{"compound": "Pb3Se4 (lead selenide)", "space_group": "#166", "system": "(01-15) surface", "method": "r2SCAN+rVV10", "surface energy σ [J m-2]": 0.30}
{"compound": "SrPtSn intermetallic", "space_group": "#62", "system": "(101) surface", "method": "r2SCAN", "surface energy σ [J m-2]": 0.64}
{"compound": "Sc3MgRu2 intermetallic", "space_group": "#123", "system": "(001) surface", "method": "r2SCAN", "surface energy σ [J m-2]": 0.82}
{"compound": "Ti6ZnSb", "space_group": "P-6m2", "system": "(20-21) surface", "method": "r2SCAN", "surface energy σ [J m-2]": 1.62}